{"compound": "monoclinic Pd2Au3Cu2Si3", "space_group": "P2/m, #10", "method": "PBEsol", "V/N [Å3/atom]": 15.2}
{"compound": "NbTiWSi6", "space_group": "P2", "method": "r2SCAN", "V/N [Å3/atom]": 13.9}
{"compound": "tetragonal PtAu", "space_group": "P4/mmm, #123", "method": "EAM (force field)", "V/N [Å3/atom]": 17.0}
{"compound": "orthorhombic ordered Hf0.25Ti0.75O2", "space_group": "C222, #21", "method": "PET-OMat-S (machine-learned potential)", "V/N [Å3/atom]": 12.3}